r2SCAN with HSE06 band edges predicts that Mn$_{\mathrm{W}}$ in WSb$_2$O$_6$ (space group P-1) (Wyckoff position 2i (0.23, 0.27, 0.01), at the chemical potential limit that most favours the defect) (remark: further charges may be stable) has a defect formation energy with E$_F$ halfway between the VBM and CBM of 2.74 eV. r2SCAN with HSE06 band edges predicts that V$_{\mathrm{H}}$ in K$_4$B$_{10}$O$_{15}$(OH)$_4$ (space group C2/c) (8f site at (0.17, 0.09, 0.85), most favorable growth conditions for the defect) has a defect formation energy with E$_F$ halfway between the VBM and CBM of 0.54 eV. r2SCAN with HSE06 band edges predicts that Sr$_{\mathrm{Mg}}$ in double perovskite Sr$_2$MgWO$_6$ (space group I4/m) (optimal growth conditions for forming the defect) has a defect formation energy with E$_F$ halfway between the VBM and CBM of 2.11 eV. r2SCAN with HSE06 band edges gives Co$_{\mathrm{Ga}}$ in Ag$_2$GaBO$_4$ (space group I-4) (equilibrated with the crystal's decomposition phases) (remark: further charges may be stable) a defect formation energy with E$_F$ halfway between the VBM and CBM of 0.60 eV.